First-principles data

Y2PdAu (Fm-3m), (110) surface, sites: 2 by the study of adsorption in the RPA (on RPBE's orbitals and structures) => RPA energy of CO bound to a single surface atom minus that at its lowest-energy other site 0.70 eV
MgMoO4 (P-1) by r²SCAN => formation energy per atom -2.47 eV atom⁻¹ [measured: MgMoO4 (C2/m): formation enthalpy -335.5 kcal/mol (298 K)]